formula  case  theory  DFT-RPBE total energy minus that of the lower structure reported for this attempt [meV/atom]
Fe2P-type Pt₂Ge  compare: structure  RPBE against the same structure  56